Computed values

According to scalar-relativistic r²SCAN, a two-atom system of uncharged Sc and Te in free space (lowest electronic state found, spin-unrestricted) (remark: spin-contaminated, so the true ground state's may differ) has a net unpaired electron count at an internuclear distance of 0.3 Å of 1 and a net unpaired electron count at an internuclear distance of 1.4 Å of 1.
At the r²SCAN-D4//PBE0-D3(BJ) level, the gas-phase reaction SnHBr3 → SnBr3 + H shows a bond dissociation energy at 298 K (as an enthalpy) of 263.4 kJ/mol.